According to WC, the (10-11) surface of Ga2Se3 in R-3c (8.0 Å film) has a specific surface energy of 0.0 J/m².
According to PET-OMat-S (machine-learned potential), Sn2STe in Cm has a formation energy per atom of -0.3 eV per atom.
According to HSE06@PBE, N_O (site 3 of 8) in SnSiO4 in P2_1 (1 in every 16 substituted) (remark: doubtful) has a theoretical largest gap near EF of 2.819 eV and a net μ_spin per cell of 1 Bohr magnetons.
At the r²SCAN level, a neutral La vacancy in LaNi2Ge2 in I4/mmm (25-atom cell) (remark: doubtful: the average over energy may be far from the value at the Fermi level itself, and can even change the other way) shows a near-Fermi-level density of states (DOS, window half-width ≈ 0.4 eV) of 0.714 states/eV per atom.